Simulation summary

With PET-OMat-S (machine-learned potential), we obtain for rhombohedral Ag₃Cu₃Sn₂ (space group R3m) a lowest optical phonon at the zone centre (negative if imaginary) of 32.72 cm⁻¹. Calculations on tetragonal CrFe₅In₂ (space group I4/mmm) with PET-OMat-S (machine-learned potential) yield a lowest optical phonon at the zone centre (negative if imaginary) of 72.45 cm⁻¹. With PET-OMat-S (machine-learned potential), we obtain for tetragonal Ta₂W₂Ir (space group I4/mmm) a lowest optical phonon at the zone centre (negative if imaginary) of 92.95 cm⁻¹. Calculations on Ta6Te (space group C2/c) with SevenNet-l3i5 (machine-learned potential) yield a lowest optical phonon at the zone centre (negative if imaginary) of 27.19 cm⁻¹. Calculations on tetragonal Ta₈N (space group P4₂/mnm) with PET-OMat-S (machine-learned potential) yield a lowest optical phonon at the zone centre (negative if imaginary) of 57.59 cm⁻¹. With SevenNet-0 (machine-learned potential), we obtain for rhombohedral RbEuSe₂ (space group R3̄m) a lowest optical phonon at the zone centre (negative if imaginary) of 55.84 cm⁻¹. Calculations on monoclinic In₃BP₂Sb₂ (space group Pm) with SevenNet-l3i5 (machine-learned potential) yield a lowest optical phonon at the zone centre (negative if imaginary) of 10.59 cm⁻¹. With MEAM (force field), we obtain for trigonal Mn₂Ni₅Co (space group P3m1) a lowest optical phonon at the zone centre (negative if imaginary) of 50.21 cm⁻¹. With r2SCAN+D3(BJ), we obtain for monoclinic C₂H₄N₄ (space group P2₁/c) (at a pressure of 0.5 GPa) a lowest optical phonon at the zone centre (negative if imaginary) of 41.81 cm⁻¹. Calculations on Pd2AgSn (space group P4/mmm) with r²SCAN yield a lowest optical phonon at the zone centre (negative if imaginary) of 68.20 cm⁻¹. With PET-OMat-S (machine-learned potential), we obtain for orthorhombic Cr₂Ni₃Ir₃ (space group Fmmm) a lowest optical phonon at the zone centre (negative if imaginary) of 67.53 cm⁻¹. Calculations on MgInSnBi (space group P4mm) with GGA-PBEsol yield a lowest optical phonon at the zone centre (negative if imaginary) of 18.52 cm⁻¹.